Calculated properties

| Crystal | Symmetry | Method | Remark | Near-Fermi-level density of states (DOS, window half-width ≈ 0.2 eV) [states/eV per atom] | Spin polarisation near the Fermi level [%] |
|---|---|---|---|---|---|
| Ge1 Mn1 | P2₁3 | DFT (PBEsol) | doubtful | 0.451 | -28.22 |